MnNiH (P4/mmm) by DFT (r2SCAN) -> density 7.18 g/cm³, cohesive energy 3.55 eV/atom, states at Fermi level 0.312 per eV per atom
MgNiAl4S8 (#160) by DFT (r2SCAN) -> density 2.92 g/cm³, cohesive energy 4.37 eV/atom
Au2HfAl (#225) by DFT (r2SCAN) -> density 14.02 g/cm³, energy above competing phases 43 meV/atom, cohesive energy 4.72 eV/atom, states at Fermi level 0.26 per eV per atom
TlAcTe2 (P4/mmm) by r2SCAN+rVV10 -> density 8.26 g/cm³, cohesive energy 4.01 eV/atom, states at Fermi level 0.028 per eV per atom
Ba2CuTaO6 (#225) by DFT (r2SCAN) -> density 7.79 g/cm³, cohesive energy 5.90 eV/atom
LiTlMgTe2 (I-4m2) by DFT (r2SCAN) -> density 5.39 g/cm³, energy above competing phases 28 meV/atom, cohesive energy 2.84 eV/atom
Y3Mg13 (Im-3m) by DFT (PBE) -> density 2.42 g/cm³, energy above competing phases 27 meV/atom, cohesive energy 2.04 eV/atom, states at Fermi level 0.80 per eV per atom
GdTe2O5Cl (Pmma) by r2SCAN+rVV10 -> density 6.87 g/cm³, energy above competing phases 39 meV/atom, cohesive energy 4.66 eV/atom
PrIr4B4 (#86) by DFT (PBE) -> density 13.36 g/cm³, energy above competing phases -58 meV/atom, states at Fermi level 0.29 per eV per atom
KAg3S2 (#164) by DFT (r2SCAN) -> density 4.31 g/cm³, energy above competing phases 32 meV/atom, cohesive energy 3.04 eV/atom
K4IrO4 (#12) by DFT (r2SCAN) -> density 4.02 g/cm³, cohesive energy 3.83 eV/atom
Gd3PSe3 (#161) by DFT (PBE) -> density 7.41 g/cm³, energy above competing phases 22 meV/atom, cohesive energy 5.00 eV/atom
Gd2IrIn8 (#123) by DFT (r2SCAN) -> density 9.07 g/cm³, energy above competing phases -3 meV/atom, cohesive energy 3.63 eV/atom, states at Fermi level 0.34 per eV per atom
Li3AlMo2O6 (#12) by r2SCAN+U -> density 4.87 g/cm³
Tl3(BF4)F2 (#113) by DFT (r2SCAN) -> density 6.20 g/cm³, cohesive energy 4.11 eV/atom
LaBe2H7 (P41212) by DFT (r2SCAN) -> density 3.39 g/cm³, energy above competing phases 105 meV/atom, cohesive energy 3.01 eV/atom
ScInS2 (#166) by r2SCAN+rVV10 -> density 4.17 g/cm³, energy above competing phases 46 meV/atom, cohesive energy 4.77 eV/atom
SrCuMn2O6 (#12) by DFT (PBE) -> density 4.49 g/cm³, energy above competing phases 9 meV/atom, cohesive energy 4.93 eV/atom
alpha-ZrSi by DFT (PBE) -> density 5.58 g/cm³, energy above competing phases -92 meV/atom, cohesive energy 6.32 eV/atom, states at Fermi level 0.25 per eV per atom [measured: density = 5.69 g/cm³ (B27, calculated from X-ray cell)]
Sc7BCl12 (R-3) by DFT (PBE) -> density 2.75 g/cm³, energy above competing phases -9 meV/atom, cohesive energy 4.50 eV/atom, states at Fermi level 0.59 per eV per atom
Na5BiO5 (#12) by DFT (r2SCAN) -> density 4.44 g/cm³, energy above competing phases -23 meV/atom, cohesive energy 3.50 eV/atom
Fe2Ir (#141) by DFT (r2SCAN) -> density 12.90 g/cm³, energy above competing phases 107 meV/atom, cohesive energy 5.55 eV/atom, states at Fermi level 0.70 per eV per atom
ScMnNiSb2 (#24) by DFT (r2SCAN) -> density 6.39 g/cm³, energy above competing phases 114 meV/atom, cohesive energy 3.97 eV/atom, states at Fermi level 0.35 per eV per atom
BaYbTe4 (#125) by DFT (PBE) -> density 6.56 g/cm³, energy above competing phases 9 meV/atom, cohesive energy 3.31 eV/atom, states at Fermi level 0.25 per eV per atom